Ag6 In6 La1 (No. 71) was studied in DFT-r2SCAN, where its partial DOS of La 5d states at E_F per eV and La atom equals 0.63, its partial DOS of La 4f states at E_F per eV and La atom equals 0.095, its partial DOS of Ag 4d states at E_F per eV and Ag atom equals 0.041, its partial DOS of In 5s states at E_F per eV and In atom equals 0.061 and its partial DOS of In 5p states at E_F per eV and In atom equals 0.28. Within DFT-r2SCAN, La2ScSn (P4/mmm) is found to have a partial DOS of La 5d states at E_F per eV and La atom of 1.13, a partial DOS of La 4f states at E_F per eV and La atom of 0.17, a partial DOS of Sc 3d states at E_F per eV and Sc atom of 1.56, a partial DOS of Sn 5s states at E_F per eV and Sn atom of 0.016 and a partial DOS of Sn 5p states at E_F per eV and Sn atom of 0.36. Rh1 Ti5 (No. 65) was studied in DFT-r2SCAN, where its partial DOS of Ti 3d states at E_F per eV and Ti atom equals 0.80 and its partial DOS of Rh 4d states at E_F per eV and Rh atom equals 0.25. CsCoOsP2 (I-4m2) was studied in DFT-r2SCAN, where its partial DOS of Co 3d states at E_F per eV and Co atom equals 0.65, its partial DOS of Os 5d states at E_F per eV and Os atom equals 0.35 and its partial DOS of P 3p states at E_F per eV and P atom equals 0.19. Au31 Mn9 (No. 83) was studied in DFT-r2SCAN, where its partial DOS of Mn 3d states at E_F per eV and Mn atom equals 0.28 and its partial DOS of Au 5d states at E_F per eV and Au atom equals 0.068. Hf2 Mg1 Zr1 (No. 99) was studied in DFT-r2SCAN, where its partial DOS of Hf 5d states at E_F per eV and Hf atom equals 0.81 and its partial DOS of Zr 4d states at E_F per eV and Zr atom equals 1.31. Ca3 In2 Mg1 (No. 65) was studied in DFT-r2SCAN, where its partial DOS of Ca 3d states at E_F per eV and Ca atom equals 0.44, its partial DOS of In 5s states at E_F per eV and In atom equals 0.027 and its partial DOS of In 5p states at E_F per eV and In atom equals 0.65. As6 Ni1 Ru1 (No. 12) was studied in DFT-r2SCAN, where its partial DOS of Ni 3d states at E_F per eV and Ni atom equals 0.064, its partial DOS of Ru 4d states at E_F per eV and Ru atom equals 0.030, its partial DOS of As 4s states at E_F per eV and As atom equals 0.005 and its partial DOS of As 4p states at E_F per eV and As atom equals 0.018. Within DFT-r2SCAN, La2 Rh4 Zn3 (No. 64) is found to have a partial DOS of La 5d states at E_F per eV and La atom of 0.40, a partial DOS of La 4f states at E_F per eV and La atom of 0.045, a partial DOS of Rh 4d states at E_F per eV and Rh atom of 0.39 and a partial DOS of Zn 3d states at E_F per eV and Zn atom of 0.010. Within DFT-r2SCAN, Sc5RuRh4 (P4/mmm) is found to have a partial DOS of Sc 3d states at E_F per eV and Sc atom of 0.23, a partial DOS of Ru 4d states at E_F per eV and Ru atom of 0.16 and a partial DOS of Rh 4d states at E_F per eV and Rh atom of 0.14. Within DFT-r2SCAN, Cr1 Mn3 V2 (No. 123) is found to have a partial DOS of V 3d states at E_F per eV and V atom of 0.27, a partial DOS of Cr 3d states at E_F per eV and Cr atom of 0.33 and a partial DOS of Mn 3d states at E_F per eV and Mn atom of 0.18. Ir1 Zr1 (No. 11) was studied in DFT-r2SCAN, where its partial DOS of Zr 4d states at E_F per eV and Zr atom equals 0.60 and its partial DOS of Ir 5d states at E_F per eV and Ir atom equals 0.23. N3 Sc1 Zr2 (No. 164) was studied in DFT-r2SCAN, where its partial DOS of Sc 3d states at E_F per eV and Sc atom equals 0.30, its partial DOS of Zr 4d states at E_F per eV and Zr atom equals 0.48 and its partial DOS of N 2p states at E_F per eV and N atom equals 0.085. Ba3 Pt8 Sn1 (No. 160) was studied in DFT-r2SCAN, where its partial DOS of Ba 5d states at E_F per eV and Ba atom equals 0.24, its partial DOS of Pt 5d states at E_F per eV and Pt atom equals 0.43, its partial DOS of Sn 5s states at E_F per eV and Sn atom equals 0.026 and its partial DOS of Sn 5p states at E_F per eV and Sn atom equals 0.80. Within DFT-r2SCAN, Ag2 Ca1 Ge1 (No. 36) is found to have a partial DOS of Ca 3d states at E_F per eV and Ca atom of 0.31, a partial DOS of Ag 4d states at E_F per eV and Ag atom of 0.053, a partial DOS of Ge 4s states at E_F per eV and Ge atom of 0.017 and a partial DOS of Ge 4p states at E_F per eV and Ge atom of 0.51. Within r2SCAN+rVV10, Ag5 Br8 Li1 (No. 82) is found to have a partial DOS of Ag 4d states at E_F per eV and Ag atom of 0.57 and a partial DOS of Br 4p states at E_F per eV and Br atom of 0.68. Ca1 La1 Pt10 (No. 47) was studied in DFT-r2SCAN, where its partial DOS of Ca 3d states at E_F per eV and Ca atom equals 0.091, its partial DOS of La 5d states at E_F per eV and La atom equals 0.17, its partial DOS of La 4f states at E_F per eV and La atom equals 0.049 and its partial DOS of Pt 5d states at E_F per eV and Pt atom equals 0.64. Within r2SCAN+rVV10, Ba1 Bi2 Rh2 (No. 70) is found to have a partial DOS of Ba 5d states at E_F per eV and Ba atom of 0.42, a partial DOS of Rh 4d states at E_F per eV and Rh atom of 0.92, a partial DOS of Bi 6s states at E_F per eV and Bi atom of 0.055 and a partial DOS of Bi 6p states at E_F per eV and Bi atom of 0.44. Within DFT-r2SCAN, Co2 Se6 Ta9 (No. 189) is found to have a partial DOS of Co 3d states at E_F per eV and Co atom of 0.69, a partial DOS of Ta 5d states at E_F per eV and Ta atom of 0.55 and a partial DOS of Se 4p states at E_F per eV and Se atom of 0.070. C1 F3 La6 N2 (No. 12) was studied in DFT-r2SCAN, where its partial DOS of La 5d states at E_F per eV and La atom equals 0.56, its partial DOS of La 4f states at E_F per eV and La atom equals 0.10, its partial DOS of C 2p states at E_F per eV and C atom equals 0.054, its partial DOS of N 2p states at E_F per eV and N atom equals 0.030 and its partial DOS of F 2p states at E_F per eV and F atom equals 0.025. NiPd9Pt2 (P4/mmm) was studied in DFT-r2SCAN, where its partial DOS of Ni 3d states at E_F per eV and Ni atom equals 1.82, its partial DOS of Pd 4d states at E_F per eV and Pd atom equals 1.10 and its partial DOS of Pt 5d states at E_F per eV and Pt atom equals 1.21. Within DFT-r2SCAN, Co6 Ti5 V1 (No. 71) is found to have a partial DOS of Ti 3d states at E_F per eV and Ti atom of 0.58, a partial DOS of V 3d states at E_F per eV and V atom of 0.81 and a partial DOS of Co 3d states at E_F per eV and Co atom of 0.18. filled beta-Mn-type Mo3Pd2N was studied in DFT-r2SCAN, where its partial DOS of Mo 4d states at E_F per eV and Mo atom equals 0.36, its partial DOS of Pd 4d states at E_F per eV and Pd atom equals 0.16 and its partial DOS of N 2p states at E_F per eV and N atom equals 0.071. FePd6Sb (P4/mmm) was studied in DFT-r2SCAN, where its partial DOS of Fe 3d states at E_F per eV and Fe atom equals 0.40, its partial DOS of Pd 4d states at E_F per eV and Pd atom equals 0.31, its partial DOS of Sb 5s states at E_F per eV and Sb atom equals 0.028 and its partial DOS of Sb 5p states at E_F per eV and Sb atom equals 0.34. Within DFT-r2SCAN, Cu5 Y4 Zn3 (No. 6) is found to have a partial DOS of Y 4d states at E_F per eV and Y atom of 1.05, a partial DOS of Cu 3d states at E_F per eV and Cu atom of 0.080 and a partial DOS of Zn 3d states at E_F per eV and Zn atom of 0.010. bismuth ruthenium oxide pyrochlore was studied in DFT-r2SCAN, where its partial DOS of Bi 6s states at E_F per eV and Bi atom equals 0.013, its partial DOS of Bi 6p states at E_F per eV and Bi atom equals 0.083, its partial DOS of Ru 4d states at E_F per eV and Ru atom equals 0.93 and its partial DOS of O 2p states at E_F per eV and O atom equals 0.080. Y6In2BO (Fm-3m) was studied in DFT-r2SCAN, where its partial DOS of Y 4d states at E_F per eV and Y atom equals 0.54, its partial DOS of In 5s states at E_F per eV and In atom equals 0.001, its partial DOS of In 5p states at E_F per eV and In atom equals 0.018, its partial DOS of B 2p states at E_F per eV and B atom equals 0.039 and its partial DOS of O 2p states at E_F per eV and O atom equals 0.019. Y2Pt4CuSi3 (P-4m2) was studied in DFT-r2SCAN, where its partial DOS of Y 4d states at E_F per eV and Y atom equals 0.57, its partial DOS of Pt 5d states at E_F per eV and Pt atom equals 0.32, its partial DOS of Cu 3d states at E_F per eV and Cu atom equals 0.12 and its partial DOS of Si 3p states at E_F per eV and Si atom equals 0.32. In2 Pt3 Sn2 (No. 12) was studied in DFT-r2SCAN, where its partial DOS of Pt 5d states at E_F per eV and Pt atom equals 0.20, its partial DOS of In 5s states at E_F per eV and In atom equals 0.086, its partial DOS of In 5p states at E_F per eV and In atom equals 0.33, its partial DOS of Sn 5s states at E_F per eV and Sn atom equals 0.047 and its partial DOS of Sn 5p states at E_F per eV and Sn atom equals 0.32. Within DFT-r2SCAN, Zr3Ti2Zn3 (Immm) is found to have a partial DOS of Zr 4d states at E_F per eV and Zr atom of 0.63, a partial DOS of Ti 3d states at E_F per eV and Ti atom of 0.68 and a partial DOS of Zn 3d states at E_F per eV and Zn atom of 0.010. Within DFT-r2SCAN, LaRuIr2Ga4 (R-3m) is found to have a partial DOS of La 5d states at E_F per eV and La atom of 0.69, a partial DOS of La 4f states at E_F per eV and La atom of 0.067, a partial DOS of Ru 4d states at E_F per eV and Ru atom of 0.57, a partial DOS of Ir 5d states at E_F per eV and Ir atom of 0.40, a partial DOS of Ga 4s states at E_F per eV and Ga atom of 0.012 and a partial DOS of Ga 4p states at E_F per eV and Ga atom of 0.15. Within DFT-r2SCAN, Ir1 Pd2 Sc8 (No. 12) is found to have a partial DOS of Sc 3d states at E_F per eV and Sc atom of 0.79, a partial DOS of Ir 5d states at E_F per eV and Ir atom of 0.093 and a partial DOS of Pd 4d states at E_F per eV and Pd atom of 0.12.